Computed values

Task: estimate the ωB97X-D3(BJ) result for the gas-phase protonolysis TS for SiF4 + PH3 → PH2SiF3 + HF (singlet path).
Answer: length of the breaking Si–F bond 1.96 Å, Mayer bond order of the breaking Si–F bond 0.56, length of the breaking H–P bond 1.59 Å, Mayer bond order of the breaking H–P bond 0.62, length of the developing silicon–phosphorus bond 2.29 Å and MBO of the forming Si–P bond 0.88

Q: What does ωB97X-D3(BJ) give for the gas-phase ligand-exchange TS for SiH3F + BH3 → SiH4 + BH2F (singlet path)?
A: The length of the breaking Si–F bond is 1.86 Å, the Mayer bond order of the breaking Si–F bond is 0.54, the length of the breaking B–H bond is 1.29 Å, the Mayer bond order of the breaking B–H bond is 0.56, the length of the developing silicon–hydrogen bond is 1.72 Å and the MBO of the forming Si–H bond is 0.42.

Task: estimate the ωB97X-D3(BJ) result for the gas-phase ligand-exchange TS for ZrF4 + SiCl4 → ZrClF3 + SiCl3F (singlet path).
Answer: length of the developing silicon–fluorine bond 1.73 Å and MBO of the forming Si–F bond 0.78

Task: estimate the ωB97X-D3(BJ) result for the transition state for the gas-phase abstraction reaction SiF4 + SiCl3 → SiF3 + SiCl3F (doublet path).
Answer: length of the breaking Si–F bond 1.82 Å, Mayer bond order of the breaking Si–F bond 0.62, length of the developing silicon–fluorine bond 1.91 Å and MBO of the forming Si–F bond 0.53